Simulation summary

Q: What does DFT-r2SCAN give for Gd2CoOsB4 in P2_1/m, No. 11?
A: The magnetic moment per atom is 1.64 μ_B/atom.

Q: What does DFT-r2SCAN give for Na3TeF in Pm-3m, No. 221?
A: The magnetic moment per atom is 0.00 μ_B/atom.

Q: What does r2SCAN+rVV10 give for Cs2LiPd3RhTe6 in R-3m, No. 166?
A: The magnetic moment per atom is 0.00 μ_B/atom.

Q: What does r2SCAN+rVV10 give for HgCd3Se4 in P63mc?
A: The magnetic moment per atom is 0.00 μ_B/atom.

Q: What does r2SCAN+rVV10 give for La3Ag in P4/mmm, No. 123?
A: The magnetic moment per atom is 0.00 μ_B/atom.

Q: What does DFT-HSE06 give for Rb2Hf3O6(O2) in P2_1/m, No. 11?
A: The magnetic moment per atom is 0.00 μ_B/atom.

Q: What does DFT-r2SCAN give for ScWN2 in P6_3/mmc, No. 194?
A: The magnetic moment per atom is 0.00 μ_B/atom.

Task: estimate the r2SCAN+rVV10 result for CrSiS3 in C2/m, No. 12.
Answer: magnetic moment per atom 0.00 μ_B/atom

Task: estimate the r2SCAN+U result for MnScAsO6 in P312, No. 149.
Answer: magnetic moment per atom 0.00 μ_B/atom

Task: estimate the DFT-PBEsol result for Li2BC in R3m.
Answer: magnetic moment per atom 0.00 μ_B/atom

Task: estimate the optB86b-vdW result for In2Se in P-3m1, No. 164.
Answer: magnetic moment per atom 0.00 μ_B/atom

Task: estimate the DFT-HSE06 result for Mg6ZrS8 in P-3m1, No. 164.
Answer: magnetic moment per atom 0.00 μ_B/atom

Task: estimate the DFT-r2SCAN result for Na2Pt3P in R-3m, No. 166.
Answer: magnetic moment per atom 0.00 μ_B/atom

Q: What does DFT-r2SCAN give for CaGeO3 perovskite in Pnma, No. 62?
A: The magnetic moment per atom is 0.00 μ_B/atom.

Q: What does r2SCAN+rVV10 give for Zn4In2As3I5 in Cmm2, No. 35?
A: The magnetic moment per atom is 0.00 μ_B/atom.

Task: estimate the DFT-r2SCAN result for Na2LaAlS4 in I-42m, No. 121.
Answer: magnetic moment per atom 0.00 μ_B/atom